When the etch step (*N)2SiF2 + HF(g) + HF(g) → (*N)SiF3 + *NH + HF(g) (HF breaking the Si-N back bond, with a second HF as the proton's relay; once the site has reacted with 1 HF; the site also has a dative bond to *NH2) on Si3N4(0001) (β phase) covered by NH2 at 6.0 per nm² and NH at 6.0 per nm² (1.50 nm² surface cell) is calculated with ωB97M-V//r²SCAN+rVV10 (remark: not checked against measurements; a better way to the gas may need less), the desorption energy of the gaseous product is 0.51 eV.
We ran ωB97M-V//r²SCAN+rVV10 with a CCSD(T) cluster correction on the etch step (*O)3SiF + HF(g) + HF(g) → (*O)2SiF2 + *OH + HF(g) (HF breaking the Si-O back bond, with a second HF as the proton's relay) on α-cristobalite SiO2(101) with a single-silanol density of 4.9 × 10^14 cm⁻² (1.63 nm² surface cell) (remark: not checked against measurements; a better way to the gas may need less) and found that its desorption energy of the gaseous product is 0.34 eV.